| Crystal | Symmetry | Theory | Remark | Magnetic moment [μB per atom] | observed |
|---|---|---|---|---|---|
| ZnMn2O3 | I-4m2 | DFT-r2SCAN | - | 0.00 | - |
| Hg2SO4 | P2/c | DFT-PBE | - | 0.00 | - |
| KMgVO4 | P6_3 | DFT-r2SCAN | - | 0.00 | - |
| orthorhombic YMnO3 | - | r2SCAN+U+rVV10 | - | 0.80 | YMnO3 (hexagonal, P63cm): saturation moment per atom = 0.04 μB (in a saturating field, average per Mn over oxygen-deficient strained film on Al2O3 with coexisting ferromagnetic and antiferromagnetic regions, SQUID magnetometry) |
| OsOF2 | Cmc2_1 | r2SCAN+rVV10 | - | 0.00 | - |
| TlV2S4 | Imm2 | DFT-r2SCAN | - | 0.00 | - |
| Cs2TeAt6 | Fm-3m | DFT-r2SCAN | - | 0.00 | - |
| FeTiO3 | P-1 | r2SCAN+U | - | 0.00 | - |
| TaReRu2 | Fm-3m | DFT-r2SCAN | - | 0.74 | - |
| SbCN3 | R-3c | DFT-r2SCAN | - | 0.00 | - |
| DySeF | P4/nmm | DFT-r2SCAN | 4f moments left out | 0.00 | - |
| cubic Co3O4 | - | r2SCAN+U | - | 0.00 | - |
| Na3LaBr6 | R3 | DFT-r2SCAN | - | 0.00 | - |
| TlPb3Se4 | Pm-3m | DFT-r2SCAN | - | 0.00 | - |
| HgSi2O4Cl2 | P-1 | r2SCAN+rVV10 | - | 0.00 | - |
| CsRaBi | P4/nmm | DFT-PBE | - | 0.00 | - |
| KTh2Se6 | Immm | DFT-r2SCAN | - | 0.00 | - |
| RbPb | I4_1/acd | r2SCAN+rVV10 | - | 0.00 | - |
| PbCl2-type CaCl2 | - | vdW-DF-cx | - | 0.00 | - |
| TaP | I4_1md | DFT-r2SCAN | - | 0.00 | - |
| Ca2MoCl6 | Pmm2 | r2SCAN+rVV10 | - | 0.00 | - |
| Ti4FeSi3 | I4/mcm | DFT-r2SCAN | - | 0.14 | - |
| Cu4TiS4 | Cmc21 | DFT-PBE | - | 0.00 | - |
| Se3Br2 | C2/m | rev-vdW-DF2 | - | 0.00 | - |